{"compound": "ζ′-Au₅Sn", "method": "DFT (PBEsol)", "density of electronic states g(E) within roughly 0.2 eV on either side of the Fermi level [states/eV per atom]": 0.273}
{"compound": "RuPtAg₂Al₄", "space_group": "P4mm", "method": "HSE06 hybrid DFT", "computed energy band gap [eV]": 0.0}
{"compound": "Ta₂W₃Ti₂", "space_group": "R3̄m", "method": "r2SCAN meta-GGA", "stiffness matrix element C33 [GPa]": 312.0, "stiffness matrix element C44 [GPa]": 59.37, "polycrystalline Poisson's ratio ν (Hill average)": 0.357, "longitudinal acoustic velocity (polycrystalline average) [km/s]": 4.581, "polycrystalline transverse sound velocity [km/s]": 2.159, "Debye temperature from elastic constants [K]": 284.1}
{"compound": "Y3PdZn2", "space_group": "P4/mmm", "method": "PET-OMat-S (machine-learned potential)", "lowest q = 0 optical phonon frequency ν_opt (minus sign if imaginary) [cm-1]": 66.33}
{"compound": "Rb₃MnO₄", "space_group": "I4̄2m", "method": "TM", "me* [m0]": 1.05}
{"compound": "Fe5CoPt4", "space_group": "Cmmm", "method": "EAM (force field)", "G_Hill [GPa]": 50.15, "VRH Young's modulus [GPa]": 138.4, "polycrystalline Poisson's ratio ν (Hill average)": 0.380, "longitudinal acoustic velocity (polycrystalline average) [km/s]": 4.172, "polycrystalline transverse sound velocity [km/s]": 1.834, "Debye temperature from elastic constants [K]": 265.9}
{"compound": "CHN₅O₃", "space_group": "Cc", "system": "-1.6% axial strain in the [001] direction", "method": "PET-MAD-S 1.6+D3(BJ) (machine-learned potential)", "strain energy [meV per atom]": 0.125, "uniaxial stress σ (positive in tension) [GPa]": -0.229}
{"compound": "Mg₄GaPb", "space_group": "Imma", "method": "MACE-MPA-0 (machine-learned potential)", "B0 [GPa]": 37}